DFT results

## VMoN2 (Amm2)
PET-OMat-S (machine-learned potential) results
minimum optical phonon frequency ω_min at the Γ point (imaginary modes negative): 210.4 cm^-1

## CaAuZn2 (R3m)
r²SCAN results
room-temperature resistivity: 27.0 micro-ohm cm